Computed values

[r2SCAN] MnFeB3 (#63): maximum atomic magnetic moment μ_max = 2.59 μ_B, volume magnetization μ0M = 0.00 T, abs(P(EF)) = 0.00 %, ferromagnetic stabilization energy relative to the lowest competing magnetic order = -77 meV per magnetic atom
[r2SCAN] AuW23N48 (#1) (remark: the magnetic order is undecided): maximum atomic magnetic moment μ_max = 0.60 μ_B, volume magnetization μ0M = 0.02 T, ferromagnetic stabilization energy relative to the lowest competing magnetic order = 1 meV per magnetic atom
[r2SCAN] Rh6Pd5 (P-1) (remark: the magnetic order is undecided): maximum atomic magnetic moment μ_max = 0.42 μ_B, volume magnetization μ0M = 0.21 T, abs(P(EF)) = 14 %, ferromagnetic stabilization energy relative to the lowest competing magnetic order = 1 meV per magnetic atom
[r2SCAN+rVV10] La3Sn (#221) (remark: the magnetic order is undecided): maximum atomic magnetic moment μ_max = 0.13 μ_B, volume magnetization μ0M = 0.06 T, abs(P(EF)) = 8 %, ferromagnetic stabilization energy relative to the lowest competing magnetic order = 1 meV per magnetic atom
[r2SCAN+U] Zn2CoTeO6 (#15) (remark: the magnetic order is undecided): maximum atomic magnetic moment μ_max = 2.60 μ_B, volume magnetization μ0M = 0.00 T, ferromagnetic stabilization energy relative to the lowest competing magnetic order = 0.0 meV per magnetic atom
[r2SCAN+rVV10] LiSr8Mn15Sb16 (Cm): maximum atomic magnetic moment μ_max = 4.26 μ_B, volume magnetization μ0M = 0.05 T, abs(P(EF)) = 5 %, ferromagnetic stabilization energy relative to the lowest competing magnetic order = -196 meV per magnetic atom
[r2SCAN] Fe2Co3Al (P-3m1): maximum atomic magnetic moment μ_max = 3.00 μ_B, volume magnetization μ0M = 1.71 T, abs(P(EF)) = 100 %, ferromagnetic stabilization energy relative to the lowest competing magnetic order = 142 meV per magnetic atom
[r2SCAN+rVV10] Pr5UN6 (#12) (remark: 4f moments left out): maximum atomic magnetic moment μ_max = 0.81 μ_B, volume magnetization μ0M = 0.05 T, abs(P(EF)) = 1 %, ferromagnetic stabilization energy relative to the lowest competing magnetic order = 7 meV per magnetic atom